Crystal  Space group  System  Method  Result
Sc$_{3}$SiSe$_{2}$  Immm  (010) surface, 10.8 Å thin film  HSE06  calculated energy gap 0.00 eV
YbNi$_{2}$B$_{2}$C (ytterbium nickel borocarbide)  I4/mmm  (100) surface, 3.5 Å thin film  MACE-MPA-0 (machine-learned potential)  surface energy per unit area 1.76 J/m2
Ag$_{2}$SnTe$_{3}$  Fdd2  -  PET-OMat-S (machine-learned potential)  cell volume per atom 34.5 Å³ per atom
zircon-type scandium arsenate  -  neutral hydrogen in an interstitial position, supercell size: 36 atoms  WC  calculated maximum gap around the Fermi energy 1.919 eV; calculated energy of the lowest unoccupied state relative to the highest occupied state 0.514 eV
LaYBi  P4/nmm  (100) surface, 9.2 Å thin film  HSE06  work function φ 3.14 eV
Ba$_{2}$Ag$_{3}$PdZn$_{4}$  C222  -  PBEsol  bulk modulus B$_{0}$ 58 GPa
Sn$_{2}$Pt$_{3}$S$_{3}$Se$_{7}$  P3m1  indium atom occupying a tin lattice site (next to 6 Se), substituted fraction x = 1/6  rVV10  near-Fermi-level density of states (DOS, window half-width ≈ 0.4 eV) 0.215 states/eV per atom
AgCu2Al2  P4/mbm  (101) surface, 10.3 Å film  PBEsol  near-Fermi-level density of states (DOS, window half-width ≈ 0.2 eV) 0.321 states/eV per atom
KHg$_{2}$AlS$_{4}$  I222  (010) surface, 11.2 Å thin film  r2SCAN+D3(BJ)-ATM  calculated smallest direct gap 2.298 eV
LaSn  -  (001) film, about 13 Å thick, with Ba for the outermost La  r2SCAN  near-Fermi-level density of states (DOS, window half-width ≈ 0.2 eV) 0.857 states/eV per atom
IrCuZnGa  -  film with its surfaces parallel to the (100) planes, approximately 10 Å thick, with Li on the outermost Cu sites  r2SCAN  work function φ 4.18 eV
Y$_{2}$Ni$_{4}$GeSb$_{3}$  P$\bar{4}$m2  arsenic atom occupying an antimony lattice site (4-fold site), substituted fraction x = 1/12  r2SCAN  near-Fermi-level density of states (DOS, window half-width ≈ 0.4 eV) 0.457 states/eV per atom